| compound | symmetry | functional | result |
|---|---|---|---|
| Ba6RhPdIn | P312 | r²SCAN | resistivity times mean free path along worst axis 77.0 ×10⁻¹⁶ Ω m² |
| U6Ni | No. 140 | r²SCAN | field gradient Vzz (Ni) -1.84 ×10²¹ V/m²; field gradient's asymmetry (Ni) 0.00; quadrupole coupling size (Ni) 7.21 MHz; highest NQR line (Ni) 3.60 MHz |
| Ti4Fe | I4/mmm | r²SCAN | mean Bader charge (Ti) 0.39 e; mean Bader charge (Fe) -1.57 e |
| Fe3ZnSb8 | P2/m | r²SCAN | states at the Fermi level 0.33 per eV per atom |